DFT results

the reaction CH2NCH* → CHNCH* + H* on Si-terminated CoSi2(111) | RPBE//rev-vdW-DF2 (remark: not checked against measurements) | energy of reaction with all species adsorbed separately: 0.03 eV